{"formula": "AgCdTi4", "sg": "Pmmn", "xc": "r2SCAN meta-GGA", "formation energy per atom [eV atom⁻¹]": -0.06}
{"formula": "Al3NAs2", "sg": "P-3m1", "xc": "HSE06 hybrid DFT", "formation energy per atom [eV atom⁻¹]": -0.19}
{"formula": "Ga4Li3NiCa2", "sg": "P-4m2", "xc": "HSE06 hybrid DFT", "remark": "doubtful: it includes the strain energy of another functional's geometry", "formation energy per atom [eV atom⁻¹]": -0.26}
{"formula": "V2S5", "sg": "Pmmn", "xc": "r2SCAN+D3(BJ)", "formation energy per atom [eV atom⁻¹]": -0.66}
{"formula": "Ag3ZrF7", "sg": "R3m", "xc": "BEEF-vdW", "remark": "doubtful: it includes the strain energy of another functional's geometry", "formation energy per atom [eV atom⁻¹]": -2.35}
{"formula": "Pt5SnSb", "sg": "P4/mmm", "xc": "SevenNet-0 (machine-learned potential)", "formation energy per atom [eV atom⁻¹]": -0.31}
{"formula": "Cd6SnSe5Te2", "sg": "R3m", "xc": "r2SCAN meta-GGA", "formation energy per atom [eV atom⁻¹]": -0.59}
{"formula": "ordered Mn2FeAl0.5Ga0.5", "sg": "Pmmm", "xc": "vdW-DF-cx", "remark": "doubtful: it includes the strain energy of another functional's geometry", "formation energy per atom [eV atom⁻¹]": -0.03}
{"formula": "ordered ZrPtS3Te0.5Se0.5", "sg": "P1", "xc": "DFT-LDA", "remark": "doubtful: it includes the strain energy of another functional's geometry", "formation energy per atom [eV atom⁻¹]": -1.08}
{"formula": "ordered Ba0.5Ca0.5AuAs", "sg": "P-3m1", "xc": "SCAN", "remark": "doubtful: it includes the strain energy of another functional's geometry", "formation energy per atom [eV atom⁻¹]": -1.10}
{"formula": "MoAl6O12", "sg": "R-3", "xc": "MS-B86bl", "remark": "doubtful: it includes the strain energy of another functional's geometry", "formation energy per atom [eV atom⁻¹]": -2.54}
{"formula": "ZrW2AlC2", "sg": "P63/mmc", "xc": "SevenNet-l3i5 (machine-learned potential)", "formation energy per atom [eV atom⁻¹]": -0.27}
{"formula": "Ni5Pt6Mn", "sg": "Immm", "xc": "PET-OMat-S (machine-learned potential)", "formation energy per atom [eV atom⁻¹]": -0.17}
{"formula": "BiAuSr", "sg": "I4_1md", "xc": "DFT (PBEsol)", "formation energy per atom [eV atom⁻¹]": -0.65}
{"formula": "Pb2Cd5S6Se", "sg": "R3m", "xc": "r2SCAN meta-GGA", "formation energy per atom [eV atom⁻¹]": -0.67}
{"formula": "GaIr2W", "sg": "P4/mmm", "xc": "vdW-DF3-opt1", "remark": "doubtful: it includes the strain energy of another functional's geometry", "formation energy per atom [eV atom⁻¹]": -0.37}